1. WMo₂VTe₈ [P-6m2], Nb-on-W substitution (Nb(W)), 1 out of 4: rVV10 (remark: doubtful: the moment doesn't fit the electron count, so bands are partly filled on this k-mesh) theoretical E_gap (HOMO-LUMO) 0.000 eV
2. Mg5ZnO6 [P4/mmm], Au substituting for Zn, 1 in 4: PBEsol+U theoretical E_gap (HOMO-LUMO) 0.000 eV
3. ZrRh₃B [Pm-3m], Ti-on-Zr substitution (TiZr), 12.5% Ti-doped: HSE06 theoretical E_gap (HOMO-LUMO) 0.052 eV
4. In₇P₂Sb₅ [P1], neutral P-site vacancy (VP) (site 1 of 2), calculated in a cell of 28 atoms: PBEsol theoretical E_gap (HOMO-LUMO) 0.000 eV
5. Cd₂GeAs₄ [Pnma], Li-on-Cd substitution (LiCd), 1 out of 8: r²SCAN+D3(BJ) (remark: doubtful) theoretical E_gap (HOMO-LUMO) 0.000 eV
6. Au₂ZnAt₄ [P-42m], Cu-on-Zn substitution (CuZn), 1 out of 4: PBEsol theoretical E_gap (HOMO-LUMO) 0.000 eV
7. SnGe₆Si [Amm2], neutral antisite Ge on the Si sublattice (GeSi), calculated in a cell of 32 atoms: vdW-DF2 theoretical E_gap (HOMO-LUMO) 0.000 eV
8. HgZn4Te5 [Cm], B substituting for Zn (site 2 of 4), 1 in 12: PBEsol theoretical E_gap (HOMO-LUMO) 0.000 eV
9. epsilon-indium(II) selenide, Ru-on-Se substitution (RuSe) (site 1 of 2), 1 out of 16: rVV10 (remark: doubtful: the moment doesn't fit the electron count, so bands are partly filled on this k-mesh) theoretical E_gap (HOMO-LUMO) 0.000 eV
10. Sr₂LaInTe₄ [P2/m], Sb-on-Te substitution (SbTe) (next to 2 In, 1 La and 3 Sr), 1 out of 16: HSE06 theoretical E_gap (HOMO-LUMO) 0.000 eV
11. HC2N3 [Cmc21], neutral H vacancy, 48-atom cell: DSH theoretical E_gap (HOMO-LUMO) 3.549 eV, total spin moment per cell 1 Bohr magnetons, highest spin moment of any atom 0.537 Bohr magnetons
12. VCoSi [R-3m], Mn-on-Co substitution (Mn(Co)) (next to 2 Si and 6 V), 25% Mn-doped: LDA theoretical E_gap (HOMO-LUMO) 0.000 eV
13. Sn6SSeTe4 [P-3m1], Au substituting for Sn (next to 6 Te), 1 in 18: optB88-vdW theoretical E_gap (HOMO-LUMO) 0.000 eV
14. In4NPAs2 [Pmm2], Sb substituting for P, 1 in 4: HSE06 theoretical E_gap (HOMO-LUMO) 0.000 eV
15. Pb₂Sn₄S₃Se₃ [P2/m]: HSE06 theoretical E_gap (HOMO-LUMO) 0.072 eV
16. Cd3Hg4STe6 [P1]: PBEsol theoretical E_gap (HOMO-LUMO) 0.000 eV
17. LiBC₂O₄F₂ [Cmcm], neutral O-site vacancy (VO) (site 1 of 2), calculated in a cell of 40 atoms: TASK theoretical E_gap (HOMO-LUMO) 2.529 eV
18. β-gallium monoselenide [P6₃/mmc], Ta-on-Se substitution (TaSe), 1 out of 16: LDA (remark: doubtful: the moment doesn't fit the electron count, so bands are partly filled on this k-mesh) theoretical E_gap (HOMO-LUMO) 0.000 eV
19. InGaAsSb [P-4m2], neutral antisite Ga on the In sublattice (GaIn), calculated in a cell of 32 atoms: PBEsol theoretical E_gap (HOMO-LUMO) 0.000 eV
20. MgPb₂SSe₂ [P3m1], neutral antisite Pb on the S sublattice (PbS), calculated in a cell of 24 atoms: HSE06 (remark: doubtful: the moment doesn't fit the electron count, so bands are partly filled on this k-mesh) theoretical E_gap (HOMO-LUMO) 0.000 eV, total spin moment per cell 1.75 Bohr magnetons, highest spin moment of any atom 0.419 Bohr magnetons
21. HgZn₃S₃Te [R3m], neutral S-site vacancy (VS) (site 1 of 3), calculated in a cell of 32 atoms: HSE06 theoretical E_gap (HOMO-LUMO) 0.000 eV
22. rock-salt strontium monoxide, Ir-on-Sr substitution (IrSr), 1 out of 27: HSE06 theoretical E_gap (HOMO-LUMO) 1.482 eV, total spin moment per cell 1 Bohr magnetons, highest spin moment of any atom 0.805 Bohr magnetons
23. B20 cobalt monosilicide [P2₁3], Be-on-Si substitution (BeSi), 6.25% Be-doped: SOGGA (remark: doubtful: the moment doesn't fit the electron count, so bands are partly filled on this k-mesh) theoretical E_gap (HOMO-LUMO) 0.000 eV
24. Zr2TiGeO8 [C222], V substituting for Ti, 1 in 4: HSE06 theoretical E_gap (HOMO-LUMO) 3.434 eV, total spin moment per cell 1 Bohr magnetons, highest spin moment of any atom 0.823 Bohr magnetons
25. LaLuNb₂O₈ [P2], neutral Nb-site vacancy (VNb) (6-fold site), calculated in a cell of 24 atoms: DSH theoretical E_gap (HOMO-LUMO) 0.411 eV, total spin moment per cell 5 Bohr magnetons, highest spin moment of any atom 1.310 Bohr magnetons
26. K2Pb2AsSb [P3m1], neutral Sb vacancy, 24-atom cell: PBEsol+D3(BJ) theoretical E_gap (HOMO-LUMO) 0.000 eV
27. Ag₂BiO₃ [Pnn2]: GW (G0W0 from r²SCAN) theoretical E_gap (HOMO-LUMO) 1.528 eV
28. InAl4P4As [Imm2], neutral P vacancy (site 2 of 4), 30-atom cell: PBEsol (remark: doubtful) theoretical E_gap (HOMO-LUMO) 0.000 eV
29. w-aluminium nitride, vanadium-on-Al substitution, 1 out of 36: DD-RSH-CAM theoretical E_gap (HOMO-LUMO) 6.011 eV, total spin moment per cell 2 Bohr magnetons, highest spin moment of any atom 1.886 Bohr magnetons
30. Ba2OsHO6 [Cm], neutral O vacancy (site 5 of 5), 30-atom cell: HSEsol (remark: not the ground state) theoretical E_gap (HOMO-LUMO) 0.361 eV, total spin moment per cell 5 Bohr magnetons, highest spin moment of any atom 0.947 Bohr magnetons
31. In₂Ga₂AlSb₅ [I-4m2], Zn-on-Ga substitution (ZnGa), 1 out of 6: LDA theoretical E_gap (HOMO-LUMO) 0.000 eV
32. hexagonal barium metatitanate, Bi-on-Ti substitution (BiTi) (site 1 of 2), 1 out of 6: HISS theoretical E_gap (HOMO-LUMO) 1.105 eV, total spin moment per cell 1 Bohr magnetons, highest spin moment of any atom 0.201 Bohr magnetons